## Al$_6$N$_5$P in P3m1, trigonal, -2% biaxial strain in the (0001) plane
RPBE results
N(E) within ~0.4 eV of E$_F$: 0.118 states/eV per atom